DFT results

Formula & System & Method & Remark & Result \\
\hline
SiO$_{2}$ on strained Si$_{0.75}$Ge$_{0.25}$(001), lattice-matched in-plane to Si & Si dangling bond (backed by two Si and one Ge, a centre of the Pb family) with added O near the interface, 0.9 Å into the Si0.75Ge0.25 from interface 1 & TASK & one site in one model; a lower structure may be missing; the passivant also bonds to other atoms; includes a wider rearrangement of the stack; its rebonding leaves an atom further out short of a bond; the same calculation in HSE06 missed its lab check & ε(0/-1) − E$_{VBM}$, Si$_{0.75}$Ge$_{0.25}$ 0.75 eV \\
interstitial H near the interface of pseudomorphic Si on Si0.75Ge0.25(001) & 4.1 Å into the Si from interface 1, bonded to 2 Si at charge +1, bonded to 1 Si at charge -1 & TASK & one site in one model; the same calculation in HSE06 missed its lab check & ε(+1/-1) − E$_{VBM}$, Si$_{0.75}$Ge$_{0.25}$ 0.47 eV \\
near-interface Ge vacancy, HfO$_{2}$/SiO$_{2}$ on (001) Si$_{0.75}$Ge$_{0.25}$ strained to the Si lattice & 7.3 Å into the Si0.75Ge0.25 from interface 4, the lower (001) face of Si0.75Ge0.25 against SiO2, at a site bonded to 1 Ge + 3 Si & HSE06 & one site in one model; the defect moves or rebonds away from this site; not converged with the cell's size; this method missed its lab check & ε(-1/-2) − E$_{VBM}$, Si$_{0.75}$Ge$_{0.25}$ 0.59 eV; E$_{CBM}$(Si$_{0.75}$Ge$_{0.25}$) − ε(-1/-2) 0.32 eV; ε(-1/-2) − E$_{VBM}$, a-HfO$_{2}$ 4.06 eV; trap level (-1/-2) below E$_{C}$ of a-HfO$_{2}$ 1.49 eV; ε(-1/-2) − E$_{VBM}$, a-SiO$_{2}$ 4.63 eV; trap level (-1/-2) below E$_{C}$ of a-SiO$_{2}$ 2.84 eV \\